Calculated properties

Formula  Case  Functional  Remark  Segregation energy from its most stable site in bulk Ir (negative if bound) [eV]
N diffusion along the coincidence interface of Ir(111) with O-terminated α-quartz SiO2(0001)  matched at 13:4 surface cells, rotated by 13.9°, SiO2 strained by -0.4% and -0.4%  DFT-PBEsol  the same calculation in r2SCAN missed its lab check; an idealized interface; some host atoms leave their sites in the lowest form  -2.12
interstitial C at the asymmetric 35.4° grain boundary (1 -4 1)/(-11 -4 5) (Σ27) in fcc Ir  site ranked 2 of 148 from the most stable by a learned potential, 1.06 solute atoms per nm²  DFT-r2SCAN  not checked against measurements  -2.52
lateral F transport along the coincidence interface of the (111) face of Ir with the Si-terminated (111) face of 3C-SiC  matched at 4:3 surface cells, rotated by 30°, SiC strained by 1.9% and 1.9%  RPBE  the same calculation in r2SCAN missed its lab check; an idealized interface  -2.48
In diffusion along the coincidence interface of Ir(111) with Ti-terminated TiN(111)  matched at 16:13 surface cells, rotated by 13.9°, TiN strained by 0.8% and 0.8%  DFT-PBEsol  the same calculation in r2SCAN missed its lab check; an idealized interface; metastable, as the host can rebuild around the defect  -0.39